Simulation summary

## ZrIrP [Pnma]
r²SCAN results
unsigned quadrupole coupling constant (QCC) of Ir: 71.6 MHz
highest nuclear quadrupole resonance frequency of iridium: 35.8 MHz

## Sc2O2S [P63/mmc], interstitial Sc, in the growth that favours it most
r²SCAN with HSE06 band edges results
remark: further charges may be stable
formation energy at the VBM for charge state +3: -1.37 eV
formation energy at the VBM for charge state +2: 0.64 eV

## quartz-type GeO$_{2}$, phosphorus–hydrogen complex (P$_{\mathrm{Ge}}$–H$_{\mathrm{i}}$)
PBE0 results
remark: the host may rearrange around P_Ge–H_i(0)
(2+/0) charge transition level above the VBM: 4.33 eV

## KCuAu$_{2}$S$_{2}$ [C2/m]
r²SCAN+rVV10 results
principal component of the electric field gradient at the gold site: -44.0 ×10²¹ V/m²
asymmetry parameter of the electric field gradient at Au: 0.10
unsigned quadrupole coupling constant (QCC) of Au: 582 MHz
highest nuclear quadrupole resonance frequency of gold: 291 MHz

## CsPtO$_{2}$ [Cmcm]
r²SCAN+rVV10 shifted to the HSE06 gap results
refractive index at 589 nm: 1.67

## Cd$_{2}$SnSiAs$_{4}$ [I-4], silicon-site vacancy
HSE results
remark: further charges may be stable
(2+/0) charge transition level above the VBM: 0.12 eV
(2+/0) charge transition level below the CBM: 0.79 eV

## CePtGa [Pnma]
r²SCAN results
principal component of the electric field gradient at the platinum site: 33.4 ×10²¹ V/m²
asymmetry parameter of the electric field gradient at Pt: 0.07

## Rb$_{3}$AuO [P6$_{3}$/mmc], Au-197 Mossbauer data
r²SCAN+rVV10 results
quadrupole splitting (QS) at the Au site: -0.22 mm/s
principal component of the electric field gradient at the gold site: -2.08 ×10²¹ V/m²
asymmetry parameter of the electric field gradient at Au: 0.00

## Ba$_{2}$PdPt$_{3}$Ga$_{4}$ [P-4m2]
r²SCAN results
asymmetry parameter of the electric field gradient at Ba: 0.17

## Au$_{4}$Si [Im-3m], Au-197 Mossbauer data
r²SCAN results
quadrupole splitting (QS) at the Au site: -2.15 mm/s
principal component of the electric field gradient at the gold site: -20.2 ×10²¹ V/m²
asymmetry parameter of the electric field gradient at Au: 0.00

## CaCoAgGe [P4/nmm]
r²SCAN + SOC results
orbital magnetic moment of cobalt with spins along c: 0.028 μ_B
m$_{orb}$(Co) for M ∥ a: 0.029 μ_B

## Pd$_{3}$Au$_{4}$Bi [I4/mmm]
r²SCAN results
principal component of the electric field gradient at the gold site: -5.11 ×10²¹ V/m²
asymmetry parameter of the electric field gradient at Au: 0.67
unsigned quadrupole coupling constant (QCC) of Au: 67.6 MHz
highest nuclear quadrupole resonance frequency of gold: 36.2 MHz

## GeO [Pmn2$_{1}$]
r²SCAN+rVV10 results
Ge RMS displacement per axis at 0 K: 0.043 angstrom
O RMS displacement per axis at 0 K: 0.061 angstrom

## B1 MgO, substitutional copper on the magnesium site
r²SCAN with HSE06 band edges results
(2+/1+) charge transition level above the VBM: 0.09 eV

## KTlO$_{2}$ [R-3m], interstitial potassium, Δμ at the growth limit of lowest defect ΔH$_{f}$
r²SCAN with HSE06 band edges results
energy of defect formation with the Fermi level at the gap centre: 2.04 eV

## C$_{10}$H$_{14}$Cl$_{2}$N$_{4}$O$_{7}$P$_{2}$ [C2/c], substitutional fluorine on the oxygen site, 8f position, fractional coordinates 0.16, 0.3, 0.78, with the compound's decomposition products as reservoirs
r²SCAN+rVV10 with HSE06 band edges results
remark: further charges may be stable
formation energy at the VBM for charge state +1: -0.71 eV

## Rh6AuZn5 [Immm], 197Au Mössbauer spectrum
r²SCAN results
quadrupole splitting (QS) at the Au site: -0.53 mm/s
principal component of the electric field gradient at the gold site: -5.00 ×10²¹ V/m²
asymmetry parameter of the electric field gradient at Au: 0.17

## BiMgO$_{3}$ [R3]
r²SCAN results
polaronic hole mass: 9.1 m_0

## BaIn2O4 [P21/m], Cl on O's site, site 2e at 0.04 0.25 0.69, in the growth that favours it most
r²SCAN with HSE06 band edges results
remark: further charges may be stable
formation energy at the VBM for charge state +1: -1.02 eV
formation energy at the VBM for charge state 0: 2.66 eV

## Hf3Rh2Au3 [P-62m], 197Au Mössbauer spectrum
r²SCAN results
quadrupole splitting (QS) at the Au site: 3.33 mm/s
principal component of the electric field gradient at the gold site: 31.2 ×10²¹ V/m²
asymmetry parameter of the electric field gradient at Au: 0.21

## PbSe (100) [Fm-3m] with a PtO$_{2}$ (110) [Pnnm] overlayer
r²SCAN+rVV10 with HSE06 band edges results
remark: this method missed its lab check
CBO (PtO$_{2}$ relative to PbSe): 0.73 eV

## Tb6Dy3Tm2Th [C2/m]
r²SCAN results
energy above the convex hull: 47 meV/atom

## orthorhombic Bi2IrMg6 [Immm]
r²SCAN+rVV10 results
principal component of the electric field gradient at the iridium site: -22.5 ×10²¹ V/m²
asymmetry parameter of the electric field gradient at Ir: 0.37
unsigned quadrupole coupling constant (QCC) of Ir: 445 MHz
highest nuclear quadrupole resonance frequency of iridium: 227 MHz

## Sc5TiCo6 [Cmmm]
r²SCAN + SOC results
m$_{orb}$(Ti) for M ∥ a: -0.017 μ_B
orbital moment μ$_{L}$ of Ti for b-axis magnetisation: -0.018 μ_B